formula, symmetry, system, functional, remark, result
Be₃ZnO₄, I4̄2m, "(100) slab, 10.0 Å thick layer", DFT (r2SCAN), -, IP 6.99 eV
Mg₂Pt₃Al, Cmmm, "Cu_Mg (site 3 of 3), 1 in every 12 substituted", DFT (r2SCAN), -, D(E) averaged from about 0.4 eV below to about 0.4 eV above EF 0.208 states/eV per atom
NiCuIn4, P4/mmm, "(101) surface, 3.6 Å film", hybrid DFT (HSE06), doubtful, WF 4.03 eV
La₄N₂SSe₂, C2/m, "(010) slab, 8.0 Å thick layer", DFT-PBEsol, -, IP 3.51 eV
La₂NiSb, Pnma, "(010) slab, 9.0 Å thick layer", hybrid DFT (HSE06), -, D(E) averaged from about 0.2 eV below to about 0.2 eV above EF 0.639 states/eV per atom
AgCu₂Al₄, I4mm, "(100) slab, 4.1 Å thick layer", DFT-PBEsol, doubtful: the cell's symmetry or starting geometry may have kept it from a lower structure, avg. NN distance rNN 2.591 angstrom; height difference between the highest and lowest nuclei in the film 2.843 angstrom
Cd7SnS2Se6, P1, "neutral Cd vacancy (site 5 of 7), 32-atom cell, from the pure elements", DFT-PBEsol, -, defect formation energy 1.32 eV
SrMg₂ScAu₄, R3̄m, "neutral V_Sr, 32-atom cell, μi = μi(pure element)", SCAN, doubtful: it includes the strain energy of another functional's geometry, defect formation energy 3.73 eV